Computed values

Task: estimate the rev-vdW-DF2 with HSE06 band edges result for Ca on the Y site in orthorhombic yttrium trifluoride (chemical potentials referenced to the elemental phases) (remark: not checked against measurements).
Answer: midgap formation energy 2.04 eV and preferred defect charge q with the electron chemical potential at mid-gap -1 e